Simulation summary

InCu₅Sn₂ [Pmm2] | DFT-LDA | density of states within about 0.2 eV of the Fermi level: 0.298 states/eV per atom
CoNiGeSi₃ [R3m] | HSE06 hybrid DFT | density of states within about 0.2 eV of the Fermi level: 0.155 states/eV per atom | shear modulus (Hill average): 68.88 GPa | Young's modulus (Hill average): 182.3 GPa | elastic constant C11: 286.5 GPa | elastic constant C12: 123.8 GPa | elastic constant C13: 112.1 GPa
Fe2ZnSi [P4/mmm], +1.5% uniaxial strain along [001] | TM | density of states within about 0.2 eV of the Fermi level: 0.893 states/eV per atom | mean Fermi velocity: 2.830 10⁵ m/s | spin polarisation near the Fermi level: -69.04 % | largest spin moment on one atom: 0.719 μB | energy relative to the unstrained cell: 1.299 meV/atom | uniaxial stress, positive in tension: 2.510 GPa
HfTi₂Te₆ [P-31m], biaxial ε∥ = +2.4%, (0001) plane | HSE06+D3(BJ) (remark: doubtful: the average over energy may be far from the value at the Fermi level itself, and can even change the other way) | density of states within about 0.2 eV of the Fermi level: 0.211 states/eV per atom
NiCd6 [R-3m], on the lattice of NiAg6 | DFT (PBEsol) | density of states within about 0.2 eV of the Fermi level: 0.213 states/eV per atom
FeCoPt [P6₃/mmc], 3 GPa | mBEEF | density of states within about 0.2 eV of the Fermi level: 0.286 states/eV per atom | spin polarisation near the Fermi level: -3.18 % | largest spin moment on one atom: 3.044 μB
InBi [P-6m2] | HISS+SOC | density of states within about 0.2 eV of the Fermi level: 0.493 states/eV per atom | mean Fermi velocity: 10.14 10⁵ m/s
1T-VS₂ | r2SCAN meta-GGA | density of states within about 0.2 eV of the Fermi level: 0.730 states/eV per atom | mean Fermi velocity: 3.096 10⁵ m/s
Hg₂PoTe [P4/mmm], +2% uniaxial deformation along [110] | HSE06 hybrid DFT | density of states within about 0.2 eV of the Fermi level: 0.472 states/eV per atom | mean Fermi velocity: 7.834 10⁵ m/s | energy relative to the unstrained cell: 2.612 meV/atom | uniaxial stress, positive in tension: 1.473 GPa
Cs₂NaVI₆ [P-3m1] | MN15-L | density of states within about 0.2 eV of the Fermi level: 0.662 states/eV per atom | spin polarisation near the Fermi level: 99.98 % | largest spin moment on one atom: 2.273 μB
PdGaBr6 [P-1] | DFT (PBEsol) | density of states within about 0.2 eV of the Fermi level: 0.596 states/eV per atom
CaHgGe [P4/nmm] | DFT-LDA | density of states within about 0.2 eV of the Fermi level: 0.287 states/eV per atom | energy relative to the P63/mmc structure: 58.38 meV/atom
Rh₅Sn₃ [Cmmm], biaxial ε∥ = -3.6%, (001) plane | HLE17 | density of states within about 0.2 eV of the Fermi level: 0.716 states/eV per atom
YbNi2Ge2 [I4/mmm] | r2SCAN meta-GGA (remark: doubtful: two programs disagree under PBEsol) | density of states within about 0.2 eV of the Fermi level: 0.595 states/eV per atom
RuVMo₂N₂ [Amm2] | DFT (PBEsol) | density of states within about 0.2 eV of the Fermi level: 0.921 states/eV per atom
BaPt₂Ge [P6₃/mmc] | DFT-LDA | density of states within about 0.2 eV of the Fermi level: 0.495 states/eV per atom
Y₂CoPt [P4/mmm], lattice parameters set to Y₂CoNi values | v2-sregTM | density of states within about 0.2 eV of the Fermi level: 0.431 states/eV per atom | mean Fermi velocity: 6.194 10⁵ m/s | spin polarisation near the Fermi level: 31.21 % | largest spin moment on one atom: 1.233 μB
MnFe₂Al₄ [R-3m] | DFT (PBEsol) (remark: not the ground state) | density of states within about 0.2 eV of the Fermi level: 0.458 states/eV per atom | spin polarisation near the Fermi level: -10.65 % | largest spin moment on one atom: 2.795 μB | magnetocrystalline anisotropy (positive for an easy axis): 0.045 meV/atom | magnetocrystalline anisotropy per volume (positive for an easy axis): 0.547 MJ/m³ | orbital moment of the most magnetic element: 0.021 μB
In4Sb [P-3m1] | DFT (PBEsol) | density of states within about 0.2 eV of the Fermi level: 0.503 states/eV per atom
HfTiW₂C₃ [Cm] | mBEEF | density of states within about 0.2 eV of the Fermi level: 0.357 states/eV per atom
Sr₂WInO₆ [Fm-3m] | r2SCAN meta-GGA (remark: doubtful: the average over energy may be far from the value at the Fermi level itself, and can even change the other way) | density of states within about 0.2 eV of the Fermi level: 0.759 states/eV per atom
Ni₃Au [P6₃/mmc] | HSEsol | density of states within about 0.2 eV of the Fermi level: 0.280 states/eV per atom | spin polarisation near the Fermi level: -12.24 % | largest spin moment on one atom: 0.985 μB
MgLaAgGa₂ [I-4m2], lattice parameters set to MgLaAgSi₂ values | optB88-vdW | density of states within about 0.2 eV of the Fermi level: 0.468 states/eV per atom
MoTi₄N₅ [I4/mmm] | TM | density of states within about 0.2 eV of the Fermi level: 0.431 states/eV per atom